Computed values

With rev-vdW-DF2 on r2SCAN+rVV10 geometries, we obtain for one He atom in amorphous InGaZnO4 (remark: not checked against measurements; a learned potential made the glass; in some cells the energy may include a settling of the glass) an activation energy for permeation, from the gas phase to the top of the easiest path through the glass (median of 5 cells) of 1.75 eV and a median percolation barrier for diffusion through 5 glass cells, each measured from its deepest site of 1.58 eV.